Computed values

Task: estimate the rVV10 result for C$_{4}$H$_{8}$N$_{10}$O$_{8}$ (space group P$\bar{1}$, triclinic) (under biaxial strain of -1.6% in the (010) plane).
Answer: theoretical direct gap E$_{g}$,dir 2.535 eV

Task: estimate the MS1 result for CrPt$_{9}$Au$_{2}$ (space group P4/mmm, tetragonal) (in the CrPt$_{9}$Cu$_{2}$ lattice).
Answer: net spin moment 0.24 Bohr magnetons per atom

Task: estimate the r²SCAN result for Ag3PO4 (space group Pnma).
Answer: ΔE$_{f}$ -1.22 eV atom⁻¹
When Ag3PO4 (P-43n) is measured, the formation enthalpy is -988.31 kJ/mol.

Q: What does HSE give for TaNbO$_{5}$ (space group Pm, monoclinic)?
A: The theoretical bandgap is 3.01 eV.